Calculated properties

gas-phase dissociative electron attachment e⁻ + SeMe(NEt2) → Se(NEt2)⁻ + CH3 by PBE0-D3(BJ)//ωB97X-D3(BJ) (remark: not checked against measurements) -> reaction threshold energy from thermochemistry at 0 K 0.76 eV
polar orthorhombic (Pca21) HfO2 with La on 6.25% of the cation sites and compensating vacancies on 1.56% of the O sites, clamped to the polar phase's (111) plane at -1% biaxial strain, in its own lowest orientation, one quasi-random Hf30La2O63 cell by r²SCAN+rVV10 (remark: not checked against measurements) -> total energy difference with respect to the Pca2_1 ferroelectric film 0.0 meV per formula unit
bare (0001)-oriented cobalt surface, C atom (bonded to 3 H and C; one of 3 alike) of intact adsorbed NEt3, adsorbate coverage of 1.19 per nm² by PBEsol ΔSCF on r²SCAN+rVV10 geometries (remark: not checked against measurements; the hole is probably overscreened in this small cell) -> core-level C 1s binding-energy shift (relative to C bonded to 3 H and C in gaseous NEt3, after adding the adsorbate-free surface's work function) -0.65 eV
BN (space group F4̄3m, no. 216), Fe(B), net magnetization 5 μB (q = 0), 4 μB (q = -1) by hybrid DFT (HSE06) (remark: such energies were too low in their lab check) -> E_em for electron capture at q = 0 (vertical, if radiative) 2.17 eV, optical ionization energy (vertical) for electron detrapping from charge -1 2.96 eV, vertical photoluminescence energy for hole capture at charge -1 2.83 eV, optical ionization energy (vertical) for hole detrapping from charge 0 3.61 eV
cuprite Cu₂O, nearest-neighbor V(Cu)–Hᵢ pair, charge 0, C3v symmetry, local vibrational mode: the 2nd highest of 5, a bend or wag of H across its bond to O, 2-fold degenerate by DFT (r2SCAN) (remark: may depend on the cell's size and k-points) -> kinetic energy distribution (KED) fraction for the H atom in the defect 0.96, mode kinetic energy fraction on O at 1.03 Å from the defect's H 0.04
monoclinic HfO2(001) between Ti3AlC(001) electrodes, Al atom (bonded to 8 Ti at 2.63 to 2.84 Å and 1 Nb at 2.65 Å; bonded to the added Nb; 0.3 Å into the electrode from the electrode's outer plane) at Nb on Hf's site (2.2 Å into the monoclinic HfO2(001) from the electrode's outer plane) in a stack by PBEsol ΔSCF on r²SCAN geometries (remark: atoms' shifts narrowly missed their lab check; one small model of the interface; the stack's own moments are left out; the frozen core made Al's shifts 12% off in test molecules) -> ΔE_B(Al 2p) relative to the same atom in the defect-free system -0.29 eV, initial-state part of the defect-induced Al 2p BE shift (same atom, with vs. without the defect) -0.39 eV, contribution of final-state screening to the aluminum 2p XPS shift compared with the same atom without the defect 0.10 eV
the gas-phase ligand exchange ReCl5 + AlH(CH3)2 → ReHCl4 + Al(CH3)2Cl by CCSD(T)//ωB97X-D3(BJ) (remark: not checked against measurements; strong spin-orbit coupling is left out) -> molar reaction enthalpy Δ_rH at T = 298 K -112.8 kJ/mol
amorphous Ga-Zn oxide (Ga:Zn = 1:1), Ga atom (bonded to 4 O at 1.83 to 1.90 Å), defect-free, quenched sample 3 by DFT (r2SCAN) (remark: such values missed their lab check; a learned potential made the glass) -> ⁷¹Ga C_Q 21.0 MHz, asymmetry parameter of the nuclear quadrupole interaction 0.38
B-doped silica glass with B/Si = 4/15 (simulated as Si₃₀B₈O₇₂), reaction Si-O + NH3 → Si-NH2 + H-O of one molecule with one Si-O bond, representative scissile bond of 1.61 Å, attacked Si center 4-fold coordinated by O, departing O 2-fold by Si with a bond angle of 144° by rev-vdW-DF2 on r²SCAN+rVV10 geometries (remark: the same calculation in r2SCAN+rVV10 missed its lab check on reaction energies; the glass is a bond-switching model) -> Δ_rE relative to the infinitely separated molecule and glass, negative if exoergic 0.80 eV
MFM capacitor at V = 0 (film: Pca21 Hf₀.₅Zr₀.₅O₂ (001), both electrodes: TiN (111) with N termination), d = 10 cation planes, ordered cation sublattice, B1-phase TiN strained to be commensurate with the film, one domain, abrupt junctions, P referred to the cubic fluorite parent phase by PBEsol on r²SCAN+rVV10 geometries (remark: the same calculation in r2SCAN+rVV10 missed its lab check; an electrode reconstructed; includes any change in the interface's bonding) -> Φ_n(P away from electrode) − Φ_n(P toward electrode) -1.55 eV
Ge(111) with a full monolayer of H in on-top sites, band of the antisymmetric C-H stretch of CH3 bonded to N (the higher in wavenumber of 2 such; 3 modes per cell) at the reacting site after the step Ge-H* + Hf(NMe2)4 → Ge-Hf(NMe2)3* + HNMe2, cell covering 1.2 square nanometres by DFT (PBEsol) (remark: the product may have lower forms) -> average bond length for the stretching mode 1.103 Å
polar orthorhombic (Pca21) ZrO2 with Mg on 6.25% of the cation sites and compensating vacancies on 3.12% of the O sites, (111) film at 0% biaxial strain, one quasi-random Zr30Mg2O62 cell, uniform polarization reversal with the polar and spacer layers swapping roles by DFT (PBEsol) (remark: not checked against measurements) -> energy barrier for polarization reversal 29.7 meV per formula unit, E_reversed − E_initial (dopants fixed in place) 26.1 meV per formula unit, P_s = ΔP/2 along the c axis 44.2 μC cm⁻²
fluorinated m-ZrO₂(1̄11) with 18.0 F/nm², reaction Zr(NH3)2* + 4 F* → Zr vacancy + ZrF4(NH3)2(g) at a top Zr atom (originally bonded to 6 F; already out on the surface, 6.4 Å from its lattice site), with surface reconstruction, 1.33 nm² surface cell by r²SCAN+rVV10 (remark: not checked against measurements; the last uptake includes an O atom's return to its site; the surface has many rebuilt forms, and lower ones may exist; the surface is metastable, as it has a lower form) -> ΔE_des of the etch product 3.64 eV
siloxane-bridged (0001) face of α-quartz SiO₂, starting bare, with an added HF loading of 0.7 per nm², recoil ejection of SiF from the surface, SiF recoiling as a unit along the outward normal, bound to the surface by 3 Si–O bonds, its Si initially 1.52 Å below the uppermost atom, 1.44 nm² supercell at 0 K by r²SCAN+rVV10 on r²SCAN geometries (remark: not checked against measurements) -> unrelaxed removal energy of neutral SiF (all atoms fixed) 16.15 eV
otherwise H-passivated (110) surface of Si, band of the umbrella of GeH3 bonded to Ge (2 modes per cell) at the reacting site after the step Ge2H6(g) → GeH3* + GeH3* (at two bonded surface atoms (bare Ge and bare Ge)), cell covering 1.3 square nanometres by r²SCAN+rVV10 (remark: not checked against measurements; the product may have lower forms) -> infrared intensity per cell for polarization perpendicular to the surface 140 km/mol
amorphous Si:H at 10 at.% H concentration (cell composition H₁₂Si₁₀₈), reaction Si-H + HCl → Si-Cl + H2 of one molecule with one Si-H bond, lowest of all such bonds tested by r²SCAN on r²SCAN+rVV10 geometries (remark: barely checked against measurements; a learned potential made the glass; some cells of the glass have a lower form; probably about 0.2 eV too low, to judge by coupled cluster on molecules; a higher saddle may lie on the way) -> energy of the transition state with respect to the separated reactants (free molecule and glass) 0.89 eV
AbC AbC-stacked parallel bilayer of CdI₂-structured ZnBr₂ on ZrS₂, stacking listed bottom to top, anions in uppercase, layers strained to a common in-plane lattice constant by optB86b-vdW (remark: not checked against measurements) -> change in electrostatic potential from the bottom vacuum to the top vacuum 96.9 mV, interlayer C-mode frequency (rigid-layer approximation) 16.8 cm^-1, interlayer breathing mode of rigid layers 34.3 cm^-1
monoclinic ZrO2 (space group P21/c), Ga on Zr's site next to Nb on Zr's site, charge +1, spin 1/2, about C1 symmetry by DD-PBE0 on HSE06 geometries (remark: a lower, rearranged state exists) -> spin population summed over all Ga atoms -0.01 electrons, spin population summed over all Nb atoms 0.00 electrons, spin population summed over all O atoms 1.03 electrons, spin population summed over all Zr atoms -0.03 electrons
AlN, P(Al), net magnetization 1 μB (q = -3), 0 μB (q = -4) by hybrid DFT (HSE06) (remark: one charge is never the lowest (negative U); an unsure charge correction) -> (-4/-3) transition level above the valence band 5.46 eV, (-4/-3) transition level below the conduction band 0.13 eV
manganese incorporated on ruthenium sites at the Σ9 symmetric tilt GB (plane (221), rotation axis [11̄0]) in CsCl-type RuAl, solute coverage 1.25 atoms/nm² by r²SCAN + Landauer transport (remark: this method missed its lab check on pure metals' clean boundaries; what a magnetic solute adds depends strongly on the functional; may not be converged) -> added area-specific resistance vs. the undoped boundary 0.211 fΩ m², specific resistance 1.06 fΩ m², average probability of electron reflection 59.4 %, G/A (Landauer) 0.5598 ×10¹⁵ S/m²
the gas-phase ion-pair formation e⁻ + CoCp(CO)(CNMe) → Co(CO)(CNMe)⁺ + Cp⁻ + e⁻, CNMe: methyl isocyanide by ωB97M-V//ωB97X-D3(BJ) (remark: not checked against measurements) -> reaction threshold energy from thermochemistry at 0 K 6.99 eV
otherwise clean silicon (001)-(2×1) surface, reaction CH3* + H* → CH4(g) (recombinative desorption) at facing atoms of two dimer rows (Ge-CH3 and Ge-H), cell cross-section 2.36 nm² parallel to the surface by r²SCAN+rVV10 (remark: a bare dimer is flat rather than buckled in some state) -> R(C-H) in the transition-state geometry, new bond 1.44 Å, transition-state interatomic distance of the Ge–C bond broken in the reaction 2.46 Å, transition-state interatomic distance of the Ge–H bond broken in the reaction 1.81 Å, lower limit of the transition-state imaginary frequency 1173 cm^-1
the aqueous cleavage of the Si-O bond of Si((CH2)3NH2)(OH)2-OSiH3 (a cluster model of a low-k film or a silane's monolayer) by H3PO4, 3 further explicit waters, etchant at 1 mol/L, associative path by PBE0-D3(BJ)/SMD//B3LYP-D4 (remark: this method missed its lab check) -> ΔG‡(25 °C, largest rise from reactants or any earlier minimum) 57.2 kJ/mol, log10 k (Eyring, per bond, k in s⁻¹, 25 °C, 1 M etchant) 2.8
Mg and Hf co-doped wurtzite AlN (16.7% and 16.7% of cation sites, respectively), (0001) layer biaxially strained by +2%, one Al₃₂Mg₈Hf₈N₄₈ quasirandom cell, no configurational averaging by HSE06 on r²SCAN+rVV10 geometries (remark: this method missed its lab check) -> calculated band gap (counting any defect levels) 3.3 eV
amorphous oxide with a metal composition of In:Ga:Zn = 1:4:1, O atom (neighbours Ga at 1.84 Å (which has 4 O), Ga at 1.84 Å (4 O), Zn at 1.96 Å (5 O)), sample from quench run 6, no defects, structurally rearranged to lower energy, line broadening of 1 eV, absolute energy scale set by the measured peak of ZnO by r²SCAN with a full core hole (remark: not checked against measurements; a learned potential made the glass) -> O K-edge absorption cross section at the 1st of 2 peaks 1.35 Mb, O K-edge absorption cross section at the 2nd of 2 peaks 0.43 Mb
HfN (space group Fm3̄m, no. 225), chlorine trapped by the nitrogen vacancy, Cl with 6 Hf and 12 N neighbors by DFT (r2SCAN) -> shortest chlorine-hafnium distance 2.48 Å, shortest chlorine-nitrogen distance 3.19 Å, off-center displacement of Cl from the vacancy at the nearest ideal N site 0.00 Å
SiI₄(ads) on Ti₅Si₃(0001) with Si/Ti termination by rev-vdW-DF2 (remark: the program warned about an electronic state; some starts fell apart, so it may be short-lived) -> nearest surface Ti distance from adsorbate I 2.79 Å, max. I-Si bond length (adsorbate) 2.67 Å
W (space group Pm3̄n, no. 223), vacancy-mediated Au diffusion, occupying the W lattice site, associated with a missing W atom by DFT (r2SCAN) -> Bader charge on Au in the most stable configuration -1.33 e, m_Au, lowest-energy state 0 μ_B, defect-induced volume change upon relaxation, lowest-energy state -6.5 Å3, closest Au-W contact in the lowest-energy structure 2.79 Å
4H-SiC (space group P6₃mc, no. 186), Tc(Si), 4H polytype, charge 0, spin 1/2, on the quasi-cubic site of Si, about C1 symmetry, nucleus: Si with 4 C at 1.88 to 1.90 Å, 3.04 Å from the atom with the most spin by hybrid DFT (HSE06) (remark: the isotropic part lacks core polarization) -> ²⁹Si principal hyperfine coupling constant (smallest in magnitude) -17.6 MHz, ²⁹Si principal hyperfine coupling constant (intermediate in magnitude) -18.1 MHz, ²⁹Si HF tensor principal value A_ii (largest in magnitude) -23.1 MHz
V₂AlC (space group P6₃/mmc, no. 194), Mgᵢ by optB86b-vdW on r²SCAN geometries (remark: not checked against measurements; it pushes an atom of Al off its site) -> solution energy of Mg relative to bulk Mg 4.43 eV
initially clean rutile GeO₂(110) with 1.9 O atoms per nm² each replaced by 2 Cl atoms, simulation cell with a 1.07 nm² cross-section parallel to the surface by r²SCAN+rVV10 (remark: from a provisional projection; sensitive to the slab's thickness) -> mean ICOHP for Cl-Ge pairs where the added Cl binds to 2 Ge -4.21 eV, ⟨ICOBI⟩(Cl–Ge), added Cl, CN_Ge = 2 0.50
fluorinated rutile SnO2(110), with 9.3 F per nm², reaction Sn* + pyridine(g) → Sn(py)* (py = pyridine) at a top Sn atom (originally bonded to 5 O and 1 F), 1.29 nm² cell by r²SCAN+rVV10 (remark: not checked against measurements; a state may be metastable; sensitive to the slab's thickness) -> ligand uptake energy (negative = exothermic) 0.33 eV